Simulation summary

crystal & space group & functional & result \\
\hline
Sr2Sc2O5 & C2/m & r2SCAN shifted to the HSE06 gap & refractive index at 589 nm for light polarized along b 1.91; index of refraction at 55° to the a-axis for a wavelength of 589 nm 1.91; index of refraction at 589 nm for light polarized 31° from the c-axis 1.98 \\
BaCaMo₂O₈ & #119 & r²SCAN & hole effective mass in the ab plane 2.8 m_0; c-axis hole effective mass 3.9 m_0 \\
C₈H₁₂ClN₃O₃S & #4 & r2SCAN+rVV10 & unsigned quadrupole coupling constant (QCC) of Cl 7.01 MHz; maximum chlorine nuclear quadrupole resonance (NQR) frequency 3.55 MHz \\
TiFe4P2 & P42/mnm & r²SCAN & principal EFG component Vzz at the Ti site 0.50 ×10²¹ V/m²; (Vxx − Vyy)/Vzz at the Ti site 0.38; unsigned quadrupole coupling constant (QCC) of Ti 3.00 MHz; maximum titanium nuclear quadrupole resonance (NQR) frequency 0.633 MHz; principal EFG component Vzz at the Fe site -3.25 ×10²¹ V/m²; (Vxx − Vyy)/Vzz at the Fe site 0.45 \\
La2MgVO6 & P21/c & r2SCAN+U & electron DOS effective mass 5.2 m_0; Nc at 300 K 3e+20 cm⁻³; ΔE to next CB (same spin) 0.02 eV; effective mass of holes 11 m_0; DOS effective mass m*_DOS (holes) 8.2 m_0; valence band effective density of states Nv at 300 K 5.9e+20 cm⁻³ \\
V₂Ru₃Pt₃ & #47 & r²SCAN & ε2^inter(0.5 eV) 71; ε2^inter(0.75 eV) 73; ε2^inter(1 eV) 71; ε2^inter(1.25 eV) 67; ε2^inter(1.5 eV) 63; ε2^inter(2 eV) 50 \\
NiAu₇Zn₄ & #2 & r²SCAN & V/N 16.1 Å³ per atom \\
TiAgZn2 & P4/mmm & r²SCAN & average QTAIM charge of Ti 1.01 e; average QTAIM charge of Ag -0.26 e; average QTAIM charge of Zn -0.38 e \\